Calculated properties

Calculations on K2BiTaO6 in Fm-3m with G0W0 from r²SCAN yield a G₀W₀ conduction-band complexity factor of 2.9, a G0W0 electron effective mass along the lightest direction of 0.28 m0, an electron effective mass m* from one-shot GW along the axis of largest mass of 0.28 m0, an assured N_v*K* for electrons from one-shot GW of 2.9 and an assured conduction-band density of states effective mass in the G0W0 approximation of 0.57 m0.
Calculations on RbTaO3 in Pm-3m with G0W0 from r²SCAN yield a G₀W₀ conduction-band complexity factor of 2.1, a G0W0 electron effective mass along the lightest direction of 0.47 m0, an electron effective mass m* from one-shot GW along the axis of largest mass of 0.47 m0, an assured N_v*K* for electrons from one-shot GW of 2.1 and an assured conduction-band density of states effective mass in the G0W0 approximation of 0.76 m0.
Calculations on K8Bi3Ta5O24 in C2/m with G0W0 from r²SCAN yield a G₀W₀ conduction-band complexity factor of 1, a G0W0 electron effective mass along the lightest direction of 0.45 m0, an electron effective mass m* from one-shot GW along the axis of largest mass of 1.03 m0, an assured N_v*K* for electrons from one-shot GW of 1 and an assured conduction-band density of states effective mass in the G0W0 approximation of 0.58 m0.
Calculations on NaScS2 in R-3m with G0W0 from r²SCAN yield a G₀W₀ conduction-band complexity factor of 4.3, a G0W0 electron effective mass along the lightest direction of 0.61 m0, an electron effective mass m* from one-shot GW along the axis of largest mass of 1.00 m0, an assured N_v*K* for electrons from one-shot GW of 4.3 and an assured conduction-band density of states effective mass in the G0W0 approximation of 1.86 m0.
With G0W0 from r²SCAN, we obtain for Ruddlesden-Popper Sr2TiO4 in I4/mmm a G₀W₀ conduction-band complexity factor of 5, a G0W0 electron effective mass along the lightest direction of 0.47 m0, an assured N_v*K* for electrons from one-shot GW of 4.1 and an assured conduction-band density of states effective mass in the G0W0 approximation of 1.75 m0.
Calculations on Zr2N2S in P-3m1 with G0W0 from r²SCAN yield a G₀W₀ conduction-band complexity factor of 2.1, a G0W0 electron effective mass along the lightest direction of 0.33 m0, an electron effective mass m* from one-shot GW along the axis of largest mass of 0.72 m0, an assured N_v*K* for electrons from one-shot GW of 2.1 and an assured conduction-band density of states effective mass in the G0W0 approximation of 0.67 m0.
Calculations on NbS3-I in P-1 with G0W0 from r²SCAN yield a G₀W₀ conduction-band complexity factor of 2.6, a G0W0 electron effective mass along the lightest direction of 0.36 m0, an electron effective mass m* from one-shot GW along the axis of largest mass of 3.84 m0, an assured N_v*K* for electrons from one-shot GW of 2.6 and an assured conduction-band density of states effective mass in the G0W0 approximation of 1.22 m0.
Calculations on PtS2 in Fd-3m with G0W0 from r²SCAN yield a G₀W₀ conduction-band complexity factor of 7.9, a G0W0 electron effective mass along the lightest direction of 0.59 m0, an electron effective mass m* from one-shot GW along the axis of largest mass of 0.59 m0, an assured N_v*K* for electrons from one-shot GW of 7.9 and an assured conduction-band density of states effective mass in the G0W0 approximation of 2.35 m0.
With G0W0 from r²SCAN, we obtain for Na4CdP2 in P21/m a G₀W₀ conduction-band complexity factor of 1, a G0W0 electron effective mass along the lightest direction of 0.10 m0, an electron effective mass m* from one-shot GW along the axis of largest mass of 0.24 m0, an assured N_v*K* for electrons from one-shot GW of 1 and an assured conduction-band density of states effective mass in the G0W0 approximation of 0.15 m0.
With G0W0 from r²SCAN, we obtain for Pd2S3 in Pmmn a G₀W₀ conduction-band complexity factor of 2.1, a G0W0 electron effective mass along the lightest direction of 0.95 m0, an electron effective mass m* from one-shot GW along the axis of largest mass of 2.30 m0, an assured N_v*K* for electrons from one-shot GW of 2.1 and an assured conduction-band density of states effective mass in the G0W0 approximation of 2.19 m0.
With G0W0 from r²SCAN, we obtain for HgGeS in P21/m a G₀W₀ conduction-band complexity factor of 2.7, a G0W0 electron effective mass along the lightest direction of 0.11 m0, an electron effective mass m* from one-shot GW along the axis of largest mass of 0.49 m0, an assured N_v*K* for electrons from one-shot GW of 2.7 and an assured conduction-band density of states effective mass in the G0W0 approximation of 0.39 m0.
With G0W0 from r²SCAN, we obtain for KNbSe2 in P-6m2 a G₀W₀ conduction-band complexity factor of 10.2, a G0W0 electron effective mass along the lightest direction of 0.59 m0, an electron effective mass m* from one-shot GW along the axis of largest mass of 0.68 m0, an assured N_v*K* for electrons from one-shot GW of 6.8 and an assured conduction-band density of states effective mass in the G0W0 approximation of 1.75 m0.